r2SCAN+rVV10 with HSE06 band edges predicts that a tellurium interstitial (Te<sub>i</sub>) in Bi<sub>2</sub>O<sub>2</sub>(TeO<sub>3</sub>) (Aem2) (at the defect's most favorable μ limit) has a midgap formation energy of 2.08 eV.

r2SCAN meta-GGA gives SnP<sub>3</sub> (R-3m) a NN P–P separation of 2.22 Å and a nearest-neighbour Sn–P distance of 2.68 Å.